DFT results

[DFT (PBEsol)] LiAgCuTaTe4 (space group P222): ΔH_f = -0.33 eV/atom
[DFT (r2SCAN)] Ru3Ir2Co (space group P-3m1) (remark: doubtful): ΔH_f = 0.09 eV/atom